With r2SCAN, we obtain for interstitial F at the Σ3 (112)[1-10] symmetric tilt grain boundary in fluorite CoSi2 (0.96 solute atoms per nm²) a shortest F-Si contact of 1.88 Å, a Q_Bader of solute F of -0.96 e and a grain boundary expansion relative to the clean boundary, measured along the boundary normal of -0.01 Å. With transition-state theory on rev-vdW-DF2//r2SCAN+rVV10, we obtain for MoCl5 adsorbed on a full inhibitor layer of acetic acid (bound by AcOH + OH* → C2H3O2* + H2O; 3.4 per nm²) on non-crystalline SiO₂ with 4.1 surface OH groups per square nanometer (lateral cell area 1.45 nm², under 10 Pa of gas) (remark: not checked against measurements; one patch of a glass that a learned potential made; the slab has a lower form; with estimated vibrations) a log10 θ_mol,eq (fractional, non-reactive) at 400 °C of -6.5. With RPBE//r2SCAN+rVV10, we obtain for the reaction SiCl2(g) + H* → SiHCl2* (insertion in a surface bond) at a surface Ge atom on Ge(110) surface with H termination (1.36 nm² slab cell) (remark: not checked against measurements) an adsorption energy before reaction (negative if bound) of -0.06 eV and an energy of reaction, from isolated reactants to product of -1.18 eV. With r2SCAN, we obtain for an O atom (bonded to 2 In and 1 Ga; 2.96 Å from the defect) at an O vacancy holding one H (charge -1; as H on metal; the missing O was bonded to 4 In; nearest metals In at 1.9 Å, In at 2.4 Å, In at 2.7 Å, In at 2.9 Å and In at 3.5 Å) in amorphous InGaZnO_x (In/Ga/Zn molar ratio 2/1/1) (remark: such values missed their lab check; a learned potential made the glass; it may ionize in a larger cell; metals trap two of the electrons, and in HSE06 such forms are almost never as stable as charge +1) a ¹⁷O NMR quadrupolar coupling parameter C_Q of 5.86 MHz and an EFG asymmetry parameter η of 0.51. With PBEsol, we obtain for MgO in the rock-salt structure ((001) film clamped to the lattice of NbN, space group I4/mmm, pseudocubic axes a ≤ b, single domain at 0 K and fixed strain) (remark: not checked against measurements; r2SCAN+rVV10 misses the rise in permittivity seen in real (Be,Mg)O films) a mean static relative permittivity of 14.6, a static dielectric constant perpendicular to the film of 7.49, an ε_s along a of 18.2, an ε_b(0) of 18.2 and a static permittivity ε_c of 7.49. Calculations on C–F bond cleavage in chemisorbed CF, leaving C and F adatoms on Ir(211) with RPBE//rev-vdW-DF2 (remark: not checked against measurements) yield a reaction energy for separately adsorbed reactants and products of -0.08 eV. Calculations on the cleavage of the Zn–O bond of the Zn(OH)(H₂O)₂–OIn(OH)₂(H₂O) cluster by H₃PO₄ in aqueous solution (model of In, Ga, Zn or Sn oxide, e.g. IGZO or ITO) (1 M etchant, 3 more waters treated explicitly, bond from the metal to the incoming group forms first) with r2SCAN-D4/SMD//B3LYP-D4 (remark: this method missed its lab check; includes the metal's uptake of water; the metal may hold too few waters; forms with a further bridge, which can be much lower, were left out) yield a free energy of the pre-reaction complex with respect to the isolated reactants at 25 °C of -61.0 kJ mol⁻¹, a first transition-state free energy referenced to the reactants at infinite separation (zinc–oxygen bond formation, 25 °C) of -51.9 kJ mol⁻¹, a relative Gibbs energy ΔG of the intermediate (bond uncleaved, incoming non-water group bound to the metal, 25 °C, separated reactants as zero) of -85.7 kJ mol⁻¹, a G_rel(TS2) at 25 °C (Zn–O bond rupture, isolated reactants = 0) of -53.7 kJ mol⁻¹ and a G(product complex) − G(separated reactants) at 25 °C of -70.4 kJ mol⁻¹. With ωB97X-D3(BJ), we obtain for the gas-phase ligand exchange Ni(EtCp)2 + AlH3 → NiH(EtCp) + AlH2(EtCp) a length of the reacting Ni–C bond in the first reactant of 2.18 Å, a Mayer bond order of the reacting Ni-C bond in the first reactant of 1.85, a Hirshfeld charge q_Ni in reactant 1 of 0.22 e, a d(Al–H) of the reacting bond in the second reactant of 1.59 Å, a Mayer bond order of the second reactant's reacting aluminum–hydrogen bond of 0.95 and a Hirshfeld charge on Al in the second reactant of 0.49 e. With r2SCAN+rVV10 on rescaled rev-vdW-DF2 geometries, we obtain for Pd in place of one Mo atom in the top plane of the Mo(110) surface (remark: the same calculation in rev-vdW-DF2 missed its lab check on pure metals) a Pd-for-Mo substitution energy vs. solid palladium and molybdenum of -0.37 eV and a seg. energy (ref. like site at depth 4.4 Å, negative favors this site) of -1.31 eV. With LAK ΔSCF on r2SCAN geometries, we obtain for an O atom (bonded to 3 Hf at 2.09 to 2.15 Å; 1.9 Å from the defect's centre; 4.3 Å into the amorphous HfO2 from the electrode's outer plane) at an O vacancy (3.8 Å into the amorphous HfO2 from the electrode's outer plane) in a stack of amorphous HfO2 between TaN(001) electrodes with 4.8 more O per nm² (remark: atoms' shifts narrowly missed their lab check; one small model of the interface; the stack has a lower, rebuilt form) an O 1s BE shift vs. the same atom without the defect of 0.52 eV. With optB88-vdW//rev-vdW-DF2, we obtain for SiF3 adsorbed on Si-terminated tetragonal MoSi2(112) precovered with 7.3 Si per nm² (1.24 nm² cell) (remark: the same calculation in rev-vdW-DF2 missed its lab check on clean surfaces; the surface itself rearranges; the layer rearranges into a lower form than its reference; the search may have missed a lower arrangement of the layer) a ΔE_form with HF, SiH₄ and H₂ gases as the energy reference of -4.69 eV and an adsorption energy penalty vs. the clean surface (positive = weaker binding) of 0.13 eV. Calculations on the surface reaction HCOOH(ads) → CHOH(ads) + O(ads) on Ru(0001) precovered with 1.9 ethylcyclopentadienyl groups per nm² (simulation cell of 1.59 nm² in the surface plane) with harmonic transition-state theory on optB88-vdW//rev-vdW-DF2 (remark: the same calculation in rev-vdW-DF2 missed its lab check on clean surfaces' barriers) yield a decadic logarithm of the forward rate coefficient in s⁻¹ at 200 °C of 4.1, a decadic logarithm of the forward rate coefficient in s⁻¹ at 300 °C of 5.6 and a decadic logarithm of the forward rate coefficient in s⁻¹ at 400 °C of 6.6.